With r2SCAN meta-GGA, we obtain for an In atom (bonded to 6 O at 2.05 to 2.24 Å) in amorphous In-Ga oxide (In:Ga = 1:2) (defect-free, quenched sample 2) (remark: such values missed their lab check, which had only other elements; a learned potential made the glass; the sign means little, as η is near 1) a ¹¹⁵In nuclear quadrupole coupling constant (C_Q) of -181 MHz and an asymmetry ηQ of the quadrupole coupling tensor of 0.95.
With r2SCAN meta-GGA, we obtain for an In atom (bonded to 4 O; 2.79 Å from the defect) at an O vacancy (charge +2; the missing O was bonded to 2 In, 1 Ga and 1 Zn; nearest metals Ga at 2.0 Å, Zn at 2.0 Å, In at 2.2 Å, In at 2.7 Å and In at 2.8 Å) in low-density amorphous InGaZnO₄ (5.53 g/cm³) (remark: such values missed their lab check, which had only other elements; a learned potential made the glass) a ¹¹⁵In nuclear quadrupole coupling constant (C_Q) of 242 MHz and an asymmetry ηQ of the quadrupole coupling tensor of 0.42.
With r2SCAN meta-GGA, we obtain for an In atom (bonded to 5 O; to 6 O without the defect; 3.24 Å from the defect) at interstitial H (charge +1; as a hydroxyl; nearest metals Ga at 2.3 Å, Ga at 2.4 Å, Ga at 2.5 Å, In at 3.1 Å and In at 3.2 Å) in amorphous In-Ga oxide (In:Ga = 1:5) (remark: such values missed their lab check, which had only other elements; a learned potential made the glass) a ¹¹⁵In nuclear quadrupole coupling constant (C_Q) of 328 MHz and an asymmetry ηQ of the quadrupole coupling tensor of 0.60.
With HSE06 on r2SCAN geometries, we obtain for an In atom (bonded to 5 O at 2.02 to 2.22 Å) in non-crystalline In-Ga oxide of metal composition In:Ga = 1:1 (undefected host, quenched structure no. 3) (remark: such values missed their lab check, which had only other elements; a learned potential made the glass) a ¹¹⁵In nuclear quadrupole coupling constant (C_Q) of -327 MHz.
Calculations on an In atom (bonded to 6 O at 2.10 to 2.30 Å) in non-crystalline In-Zn oxide of metal composition In:Zn = 2:1 (undefected host, quenched structure no. 1) with r2SCAN with semicore states (remark: such values missed their lab check, which had only other elements; a learned potential made the glass) yield a ¹¹⁵In nuclear quadrupole coupling constant (C_Q) of -190 MHz.
With r2SCAN meta-GGA, we obtain for an In atom (with a share of the trapped electrons; neighbours O at 2.13, 2.16, 2.18 and 2.23 Å; nearest metal Zn at 3.03 Å; 1.96 Å from the defect) at an O vacancy (charge 0; the missing O was bonded to 3 In and 1 Zn; nearest metals Zn at 1.9 Å, In at 2.0 Å, In at 2.1 Å, In at 2.3 Å and In at 3.7 Å) in amorphous 4:1:1 indium-gallium-zinc oxide (remark: such values missed their lab check, which had only other elements; a learned potential made the glass; it may ionize in a larger cell) a ¹¹⁵In nuclear quadrupole coupling constant (C_Q) of 211 MHz and an asymmetry ηQ of the quadrupole coupling tensor of 0.63.
With HSE06 on r2SCAN geometries, we obtain for an In atom (with a share of the trapped electrons; neighbours O at 2.12, 2.19, 2.20, 2.23 and 2.29 Å; nearest metal Zn at 3.06 Å; 2.15 Å from the defect) at an O vacancy (charge 0; the missing O was bonded to 2 In and 1 Ga; nearest metals Ga at 1.8 Å, In at 2.1 Å, In at 2.6 Å, In at 3.1 Å and In at 3.2 Å) in amorphous 10:1:1 indium-gallium-zinc oxide (remark: such values missed their lab check, which had only other elements; a learned potential made the glass; it may ionize in a larger cell) a ¹¹⁵In nuclear quadrupole coupling constant (C_Q) of -169 MHz and an asymmetry ηQ of the quadrupole coupling tensor of 0.66.
Calculations on an In atom (bonded to 6 O at 2.06 to 2.55 Å) in amorphous In-Ga oxide (In:Ga = 3:1) (defect-free, quenched sample 3) with LAK on r2SCAN geometries (remark: such values missed their lab check, which had only other elements; a learned potential made the glass) yield a ¹¹⁵In nuclear quadrupole coupling constant (C_Q) of -321 MHz.
With r2SCAN meta-GGA, we obtain for an In atom (bonded to 4 O; 3.46 Å from the defect) at an O vacancy (charge 0; the missing O was bonded to 4 In; nearest metals In at 2.0 Å, In at 2.1 Å, In at 2.3 Å, In at 2.4 Å and In at 3.5 Å) in non-crystalline In-Zn oxide of metal composition In:Zn = 5:1 (remark: such values missed their lab check, which had only other elements; a learned potential made the glass; it may ionize in a larger cell) a ¹¹⁵In nuclear quadrupole coupling constant (C_Q) of 293 MHz and an asymmetry ηQ of the quadrupole coupling tensor of 0.66.
Calculations on an In atom (with a share of the trapped electrons; neighbours O at 2.05, 2.12 and 2.16 Å; nearest metal Ga at 2.69 Å; 1.92 Å from the defect) at an O vacancy (charge 0; the missing O was bonded to 1 In, 1 Ga and 1 Zn; nearest metals Ga at 1.5 Å, In at 1.9 Å, Zn at 2.5 Å, Ga at 3.4 Å and Zn at 3.5 Å) in amorphous 2:1:1 indium-gallium-zinc oxide with r2SCAN meta-GGA (remark: such values missed their lab check, which had only other elements; a learned potential made the glass; the sign means little, as η is near 1) yield a ¹¹⁵In nuclear quadrupole coupling constant (C_Q) of 189 MHz and an asymmetry ηQ of the quadrupole coupling tensor of 0.97.
Calculations on an In atom (bonded to 6 O; 2.70 Å from the defect) at interstitial H (charge +1; as a hydroxyl; nearest metals Zn at 2.4 Å, In at 2.4 Å, In at 2.7 Å, In at 2.8 Å and In at 3.0 Å) in amorphous 4:2:3 indium-gallium-zinc oxide with LAK on r2SCAN geometries (remark: such values missed their lab check, which had only other elements; a learned potential made the glass; the sign means little, as η is near 1) yield a ¹¹⁵In nuclear quadrupole coupling constant (C_Q) of -196 MHz.
With HSE06 on r2SCAN geometries, we obtain for an In atom (bonded to 6 O; to 7 O without the defect; 3.96 Å from the defect) at an O vacancy holding one H (charge -1; as H on metal; the missing O was bonded to 1 In and 3 Zn; nearest metals Zn at 1.6 Å, Zn at 1.8 Å, In at 2.0 Å, Zn at 2.2 Å and Zn at 3.1 Å) in amorphous 5:1:6 indium-gallium-zinc oxide (remark: such values missed their lab check, which had only other elements; a learned potential made the glass; it may ionize in a larger cell; metals trap two of the electrons, and in HSE06 such forms are almost never as stable as charge +1) a ¹¹⁵In nuclear quadrupole coupling constant (C_Q) of 222 MHz.
Calculations on an In atom (bonded to 5 O at 2.06 to 2.18 Å) in amorphous In-Ga-Zn oxide (In:Ga:Zn = 3:1:1) (defect-free, quenched sample 3) with LAK on r2SCAN geometries (remark: such values missed their lab check, which had only other elements; a learned potential made the glass) yield a ¹¹⁵In nuclear quadrupole coupling constant (C_Q) of 253 MHz.
With r2SCAN meta-GGA, we obtain for an In atom (bonded to 5 O; to 6 O without the defect; 2.47 Å from the defect) at an O vacancy (charge +2; the missing O was bonded to 4 In; nearest metals In at 2.3 Å, In at 2.5 Å, In at 2.5 Å, In at 2.6 Å and In at 3.1 Å) in amorphous In2O3 (remark: such values missed their lab check, which had only other elements; a learned potential made the glass) a ¹¹⁵In nuclear quadrupole coupling constant (C_Q) of 230 MHz and an asymmetry ηQ of the quadrupole coupling tensor of 0.34.
With HSE06 on r2SCAN geometries, we obtain for an In atom (bonded to 5 O; 2.86 Å from the defect) at an O vacancy (charge 0; the missing O was bonded to 2 In and 2 Ga; nearest metals In at 1.9 Å, Ga at 2.2 Å, In at 2.3 Å, Ga at 2.4 Å and In at 2.9 Å) in amorphous In-Ga-Zn oxide (In:Ga:Zn = 3:2:1) (remark: such values missed their lab check, which had only other elements; a learned potential made the glass) a ¹¹⁵In nuclear quadrupole coupling constant (C_Q) of 92 MHz.
With LAK on r2SCAN geometries, we obtain for an In atom (bonded to 6 O; to 7 O without the defect; 2.67 Å from the defect) at interstitial H (charge +1; as a hydroxyl; nearest metals Ga at 2.3 Å, Ga at 2.5 Å, In at 2.7 Å, In at 3.1 Å and In at 3.3 Å) in non-crystalline In-Ga oxide of metal composition In:Ga = 2:1 (remark: such values missed their lab check, which had only other elements; a learned potential made the glass; includes a lasting rearrangement of the glass) a ¹¹⁵In nuclear quadrupole coupling constant (C_Q) of -200 MHz.